First-principles data

Crystal, Symmetry, System, Functional, V/N [A^3/atom]
PbCdSn2Te4, No. 12, -, DFT (PBEsol), 30.6
Lu2PbI2, No. 166, ε_biax = -2.25% in the (0001) plane, r²SCAN+D3(BJ), 32.8